crystal	space group	case	functional	remark	result	experiment
B2NP	R3m, No. 160	(11-20) face, 4.3 Å slab	DFT (LDA)	-	E_vac − EF 5.71 eV	-
BiSbS3	Pnma, No. 62	isolated sheet, number of layers: 1	PBE+D3(BJ)	-	calculated band gap Eg 1.49 eV	-
Ge2Sn3SiN8	Pm, No. 6	-	SevenNet-l3i5+D3(BJ) (machine-learned potential)	-	K0 110 GPa	-
CdZnTe2	P3m1, No. 156	(11-20) face, 13.3 Å slab	DFT (PBEsol)	-	E_surf 0.23 J/m2	-
Sn3PbO4	-	neutral Sn vacancy (site 2 of 2) in a sheet, 32-atom host supercell	HSE06@PBE	doubtful	E_vac − E_VBM 5.87 eV	-
Mg2CdZnS4	P3m1	-	SevenNet-0+D3(BJ) (machine-learned potential)	-	elastic stiffness constant C44 16.51 GPa	-
Co2B	-	slab cut parallel to the (101) plane, about 8 Å thick, with phosphorus in place of the outermost boron	DFT (PBEsol)	-	D(E) averaged from about 0.2 eV below to about 0.2 eV above EF 1.018 states/eV per atom; electron spin polarization in an energy window around EF -42.57 %; highest spin magnetic moment among all atomic sites 1.096 μ_B	-
RuIr	R-3m, No. 166	In substitutional on Ir, 1 in every 16 substituted	DFT (r2SCAN)	-	D(E) averaged from about 0.4 eV below to about 0.4 eV above EF 0.925 states/eV per atom	-
WMoTe4	C2/m, No. 12	isolated sheet, thickness of 2 layers	rev-vdW-DF2	-	E_vac − E_VBM 4.97 eV	-
TiO2	Pnma, No. 62	Pd substitutional on Ti, 1 in every 8 substituted	DFT (PBE)	-	ΔE_sub 10.06 eV	-
SnGeO4	P21/c	(001) surface, 7.4 Å film	HSE06@PBE	-	E_vac − E_VBM 8.66 eV	-
ZrMoSe2Te2	Pm, No. 6	isolated sheet, number of layers: 1	DFT (LDA)	-	calculated band gap Eg 0.00 eV	-
PbHg2SeTe2	Cm, No. 8	-	DFT (r2SCAN)	-	directionally averaged hole effective mass (harmonic mean) 0.535 m_0	-
Pt2GeSi	Pmn21, No. 31	(100) face, 7.3 Å slab	DFT (PBEsol)	-	E_vac − EF 4.86 eV	-
Ta3NbO10	Amm2, No. 38	H substitutional on O (site 3 of 6), 1 in every 20 substituted	DFT (PBEsol)	-	a 7.140 angstrom; cell length b 7.112 angstrom; lattice parameter c 9.526 angstrom; average bond length at the dopant site (2 nearest neighbors) 1.940 angstrom; change in average atomic volume 0.245 %	-
Bi2Se3	Pnma, No. 62	-	PET-OMat-S (machine-learned potential)	-	enthalpy of formation -0.35 eV/atom	Bi2Se3 (tetradymite type, R-3m): formation enthalpy = -140 kJ/mol (273 K)
WMo3Se8	P-6m2, No. 187	Sc substitutional on Mo (site 2 of 2), 1 in every 9 substituted	PBE+D3(BJ)	-	ΔE_sub -0.10 eV	-
alpha-quartz SiO2	P3121, No. 152	neutral O vacancy, 27-site supercell, μ_O at the O-rich limit	DFT (PBEsol)	-	energy of formation 5.42 eV	-
CdTeMoO6	P-421m	sheet, 1 layer	r2SCAN+D3(BJ)	-	directionally averaged hole effective mass (harmonic mean) 3.557 m_0	-
Al5P3As2	Cm, No. 8	-	DFT (PBEsol)	-	a 6.803 angstrom; cell length b 3.928 angstrom; lattice parameter c 16.20 angstrom	-
V2TaNbO8	Imm2	-	DFT (PBEsol)	-	V/N 10.8 Å³/atom	-
Cr2SbTe	P-6m2, No. 187	(11-20) face, 6.0 Å slab	DFT (LDA)	doubtful: it includes the strain energy of another functional's geometry	E_surf 1.14 J/m2	-
NaLaScNbO6	C2/m, No. 12	Ca substitutional on La, 1 in every 4 substituted	DFT (PBEsol)	doubtful: the cells may differ in a second way, such as a distortion that only some of them made, so their differences needn't come from the stated change	a 7.887 angstrom; cell length b 7.943 angstrom; lattice parameter c 8.001 angstrom; average bond length at the dopant site (8 nearest neighbors) 2.668 angstrom; change in average atomic volume -0.529 %	-
MgScGaO4	R3m, No. 160	neutral Sc vacancy, 28-atom supercell, elemental reference states	PET-OMat-S+D3(BJ) (machine-learned potential)	-	energy of formation 13.56 eV	-